Computed values

orthorhombic NiPt4Ag5 (space group Pmmm) by PBEsol+DMFT → calculated band gap Eg 0.00 eV
trigonal Ti6C (space group P-31m), same cell size and shape as Sc6C by MS2 → calculated band gap Eg 0.00 eV
trigonal MoW2S2Se2Te2 (space group P3m1), -1.5% (0001) biaxial strain by r2SCAN+D3(BJ) (remark: doubtful: the gap is so narrow that the bands may be crossed or inverted) → calculated band gap Eg 0.03 eV
tetragonal AgBa2SbO6 (space group I4/m), ε = +2.4% along [001], all other strain components zero by HSE → calculated band gap Eg 2.12 eV
ScAgZnAl (space group F-43m) by HSE12 → calculated band gap Eg 0.00 eV
tetragonal Pb5CoGd (space group P4/mmm), -1% (001) biaxial strain by r²SCAN → calculated band gap Eg 0.00 eV
cubic OsCr2 (space group Fd-3m) by HSE → calculated band gap Eg 0.00 eV
triclinic TaScO4 (space group P1) by HSE → calculated band gap Eg 4.87 eV